DFT results

Crystal & Symmetry & Functional & Result \\
\hline
cubic ordered GaSb0.125As0.875 & F-43m, cubic & r²SCAN & stiffness coefficient c11 112 GPa; stiffness coefficient c12 47.7 GPa; stiffness coefficient c44 57.1 GPa \\
Y3IrSn3 & C2/m & r²SCAN & stiffness coefficient c44 57.3 GPa; stiffness coefficient c55 32.4 GPa; stiffness coefficient c66 37.8 GPa; stiffness coefficient c15 0.4 GPa; stiffness coefficient c25 2.6 GPa; stiffness coefficient c35 4.5 GPa \\
gamma-Ag3SI & - & r²SCAN & stiffness coefficient c15 0.0 GPa \\
monoclinic iron cobalt arsenide FeCoAs4 & P2/m, monoclinic & r²SCAN & stiffness coefficient c11 304 GPa; stiffness coefficient c12 105 GPa; stiffness coefficient c13 59.7 GPa; stiffness coefficient c22 195 GPa; stiffness coefficient c23 38.4 GPa; stiffness coefficient c33 340 GPa \\
Mo3RhB3 & Cmcm & r²SCAN & stiffness coefficient c44 196 GPa; stiffness coefficient c55 211 GPa; stiffness coefficient c66 213 GPa \\
pyrochlore Y2Pt2O7 & - & r²SCAN & stiffness coefficient c11 336 GPa; stiffness coefficient c12 150 GPa; stiffness coefficient c44 111 GPa \\
trigonal nickel zinc antimonide Ni3Zn2Sb & P-3m1, trigonal & r²SCAN & stiffness coefficient c11 235 GPa; stiffness coefficient c12 126 GPa; stiffness coefficient c13 104 GPa; stiffness coefficient c33 244 GPa; stiffness coefficient c44 32.9 GPa; stiffness coefficient c14 30.1 GPa \\
hexagonal lanthanum nickel boride LaNi2B & P6222, hexagonal & r²SCAN & stiffness coefficient c11 191 GPa; stiffness coefficient c12 101 GPa; stiffness coefficient c13 107 GPa; stiffness coefficient c33 140 GPa; stiffness coefficient c44 40.1 GPa \\
orthorhombic CaAu intermetallic & Cmcm, orthorhombic & r²SCAN & stiffness coefficient c11 61.9 GPa; stiffness coefficient c12 40.3 GPa; stiffness coefficient c13 41.3 GPa; stiffness coefficient c22 81.3 GPa; stiffness coefficient c23 49.4 GPa; stiffness coefficient c33 81.2 GPa \\
rhombohedral IrPt2Sn4 intermetallic & R-3m, rhombohedral & r²SCAN & stiffness coefficient c11 183 GPa; stiffness coefficient c12 117 GPa; stiffness coefficient c13 88.8 GPa; stiffness coefficient c33 218 GPa; stiffness coefficient c44 50.5 GPa; stiffness coefficient c14 1.4 GPa \\
monoclinic CaCr(PO4)2 & C2/m, monoclinic & r2SCAN+U & stiffness coefficient c11 143 GPa; stiffness coefficient c12 63.3 GPa; stiffness coefficient c13 33.3 GPa; stiffness coefficient c22 265 GPa; stiffness coefficient c23 68.4 GPa; stiffness coefficient c33 130 GPa \\
monoclinic zirconium nitride Zr8N7 & C2/m, monoclinic & r²SCAN & stiffness coefficient c11 404 GPa; stiffness coefficient c12 142 GPa; stiffness coefficient c13 163 GPa; stiffness coefficient c22 408 GPa; stiffness coefficient c23 159 GPa; stiffness coefficient c33 394 GPa \\
rhombohedral strontium nickel boride SrNi12B6 & R-3m, rhombohedral & r²SCAN & stiffness coefficient c11 322 GPa; stiffness coefficient c12 117 GPa; stiffness coefficient c13 118 GPa; stiffness coefficient c33 330 GPa; stiffness coefficient c44 107 GPa; stiffness coefficient c14 -11.7 GPa \\
triclinic Ni2MnV3(PO4)6 & P1, triclinic & r2SCAN+U & stiffness coefficient c45 -4.3 GPa; stiffness coefficient c46 0.4 GPa; stiffness coefficient c56 10.0 GPa \\
orthorhombic TaRuRhIr intermetallic & Pmmm, orthorhombic & r²SCAN & stiffness coefficient c44 224 GPa; stiffness coefficient c55 232 GPa; stiffness coefficient c66 239 GPa \\
tetragonal silver tantalum niobium telluride Ag6TaNbTe8 & P-4m2, tetragonal & r2SCAN+rVV10 & stiffness coefficient c11 36.5 GPa; stiffness coefficient c12 19.5 GPa; stiffness coefficient c13 12.5 GPa; stiffness coefficient c33 43.8 GPa; stiffness coefficient c44 8.5 GPa; stiffness coefficient c66 15.6 GPa \\